SnGeSe4 (No. 5) (uniaxially strained by -3% along [100]) was studied in HSE06, where its computed band gap equals 2.42 eV.
TaNb2S2Se4 (No. 156) (same cell size and shape as TaPt2S2Se4) was studied in HISS+SOC, where its computed band gap equals 0.00 eV.